Simulation summary

## ZnInGaO4 (space group R3m), Se on O's site, ordered model, (1 Ga + 3 Zn)-coordinated O site, neutral, 1e20 defects/cm³
r2SCAN + T-matrix and Boltzmann transport results
remark: this method missed its lab check; the real, disordered material conducts heat much less well
average phonon-defect scattering rate at 1.5 THz due to the mass difference only: 0.54 ns⁻¹